| compound | symmetry | case | theory | remark | result |
|---|---|---|---|---|---|
| copper hafnium sulfide (Cu2HfS3) | P2_1/m | (100) face, 18.1 Å slab | r²SCAN | - | computed electronic band gap 0.7 eV |
| In3Al5N6P2 | P3m1 | Zn substituting for Al (site 2 of 5), 1 in 15 | r2SCAN+SOC | - | DOS within ~0.4 eV of E_F 0.067 states/eV per atom |
| ZrGe (zirconium monogermanide) | Pnma | Si incorporated on the Ge sublattice, on 1 of 16 sublattice sites | r²SCAN | - | energy of substitution -0.2 eV |
| Ag3CuSe6Si2 | P1 | - | PET-OMat-S (machine-learned potential) | - | atomic volume 24 Å^3/atom |
| MoSe3Te5W3 | P3m1 | Pt incorporated on the W sublattice (next to 6 Se), on 1 of 9 sublattice sites | RS-DDH | - | computed electronic gap between occupied and empty levels 0.000 eV; M_tot per cell 2 μ_B; max. atomic spin moment m_s 0.650 μ_B |
| copper niobium oxide (Cu3Nb2O8) | P-1 | Rh incorporated on the Nb sublattice, on 1 of 4 sublattice sites | PBEsol+DMFT | not the ground state; doubtful: the run may have ended in a false, metastable or unconverged electronic or spin state | maximum long-time d-shell magnetic moment in the paramagnetic phase 0.891 μ_B |
| Ag3Cu2 | I4/mmm | (110) surface, 5.9 Å film | PBEsol | - | work function Φ 4.5 eV |
| TiMo2S5Se | Cm | sheet, 1 layer | r²SCAN | doubtful | ionization energy 6.1 eV |